[DFT-HSE06] KLi₂BiCl₆ (space group R3̄): computed electronic band gap = 4.80 eV
[DFT-r2SCAN] Y₂ScGa₂ (space group C2/m): unscreened plasma frequency = 2.01 eV, RMS Fermi velocity = 2.51 ×10⁵ m/s, electrical resistivity times electron MFP = 33.4 ×10⁻¹⁶ Ω m², lowest plasma frequency ωp = 1.45 eV, highest plasma frequency ωp in any direction = 2.64 eV, electrical resistivity times electron mean free path (ρ·λ) for transport along the best axis = 20.8 ×10⁻¹⁶ Ω m²
[DFT-r2SCAN] HfTiP2 (space group P63mc): intensity reflection coefficient at 450 nm = 44 %, intensity reflection coefficient at 550 nm = 48 %, intensity reflection coefficient at 633 nm = 53 %, intensity reflection coefficient at 650 nm = 55 %
[DFT-r2SCAN] RuRh₂Ga₃ (space group P4/mmm): nearest-neighbour Ru–Ga distance = 2.57 angstrom, nearest-neighbour Rh–Ga distance = 2.59 angstrom
[r2SCAN+U] Ca₂ZrVO₆ (space group C2/m): DOS effective mass md* of the conduction band = 2.5 mₑ, effective conduction band density of states (300 K) = 1e+20 cm^-3, energy difference from the first conduction band to the next with the same spin = 0.13 eV, hole mass = 10 mₑ, mh* (DOS) = 18 mₑ, NV (300 K) = 2e+21 cm^-3
[DFT-r2SCAN] Mg₃InAl (space group Pnma): unscreened plasma frequency = 6.35 eV, RMS Fermi velocity = 9.34 ×10⁵ m/s, electrical resistivity times electron MFP = 12.0 ×10⁻¹⁶ Ω m², lowest plasma frequency ωp = 5.43 eV, highest plasma frequency ωp in any direction = 7.23 eV, electrical resistivity times electron mean free path (ρ·λ) for transport along the best axis = 9.67 ×10⁻¹⁶ Ω m²
[DFT-r2SCAN] Nb₅As₃ (space group Pnma) (remark: metallic, and in good metals electrons carry most of the heat): K/G = 2.06, longitudinal elastic wave velocity (vl) = 6.06 km/s, shear sound velocity = 3.29 km/s, average sound speed v_avg = 3.67 km/s, Debye temperature θD = 424 K, κL,min = 1.1 W/m·K
[DFT-r2SCAN] Zr2Rh5GaB2 (space group P4/mbm): ε″ (interband, 3 eV) = 18, ε″ (interband, 5 eV) = 14
[DFT-r2SCAN] Ni3Rh3Ir2 (space group C2/m): incompressibility = 265 GPa
[r2SCAN+rVV10] CuPdCl₆ (space group C2/m): total magnetic moment per atom = 0.00 Bohr magnetons per atom
[DFT-HSE06] Rb₆AsP (space group P6̄m2): computed electronic band gap = 0.44 eV
[r2SCAN+U] ZnMn₂GaO₆ (space group P1): K/G = 2.42, longitudinal elastic wave velocity (vl) = 7.35 km/s, shear sound velocity = 3.79 km/s, average sound speed v_avg = 4.25 km/s, Debye temperature θD = 590 K, κL,min = 1.8 W/m·K
[r2SCAN+rVV10] Ba₃TaP₄ (space group Pnma): N(EF) with SOC = 0.11 per eV per atom
[r2SCAN+rVV10] KAs₂Se₄ (space group P1̄): electron effective mass me* at 4° to [11̄1] = 0.27 mₑ, electron effective mass me* at 15° to [110] = 0.81 mₑ, electron effective mass me* at 22° to [11̄1̄] = 2.4 mₑ
[DFT-r2SCAN] TiMoB (space group Cmcm): modulus of rigidity (G) = 133 GPa, Young's modulus of elasticity = 336 GPa, Poisson's ratio = 0.26, density = 7.04 g/cc, inverse volume compressibility = 233 GPa, universal anisotropic index = 0.40
[DFT-r2SCAN] SrMg₃Pd₂ (space group P6/mmm): ε″ (interband, 0.5 eV) = 92, ε″ (interband, 0.75 eV) = 40, ε″ (interband, 1 eV) = 27, ε″ (interband, 1.25 eV) = 16, ε″ (interband, 1.5 eV) = 8.8, ε″ (interband, 2 eV) = 4.7